Simulation summary

We ran DFT (PBEsol) on zinc blende hafnium(IV) carbide (space group F-43m, cubic) and found that its K0 is 167 GPa. Experimentally, HfC (Fm-3m) has a bulk modulus of 241 GPa (298 K).